First-principles data

Q: What does HSE06 ΔSCF on r²SCAN+rVV10 geometries give for a surface Zn atom (bonded to 3 O, and to O of the adsorbate; 0.1 Å above the adsorbate-free surface's top heavy atom) beside reacted acetic acid (split into C2H3O2 (on Zn) and H (on O)) on wurtzite (B4) ZnO with a bare (10-10) surface (surface coverage 0.75 nm⁻²) (remark: other products may be lower)?
A: The Zn 2p3/2 binding energy shift relative to the substrate peak is -0.02 eV.

Task: estimate the HSE06 ΔSCF on r²SCAN+rVV10 geometries result for a surface Zn atom (bonded to 3 S, and to O of the adsorbate; 0.3 Å below the adsorbate-free surface's top heavy atom) beside intact adsorbed MeOH on bare zinc-blende ZnS(110) (coverage 0.82 per nm²) (remark: its lab check passed, but had no case like this).
Answer: Zn 2p3/2 binding energy shift relative to the substrate peak -0.17 eV

Q: What does HSE06 ΔSCF on r²SCAN+rVV10 geometries give for a Zn atom (in CH3Zn; bonded to C, and to Cl of the surface) of reacted ZnMe2 (split into CH3ClZn (with Cl from the slab, with no bond to the surface) and CH3 (on Si)) on Si(100)-(2×1) with two Cl atoms per dimer, one at each end (surface coverage 0.85 nm⁻²) (remark: not checked against measurements; other products may be lower)?
A: The core-level Zn 2p3/2 binding-energy shift (relative to Zn bonded to 2 C in gaseous ZnMe2) is -0.13 eV.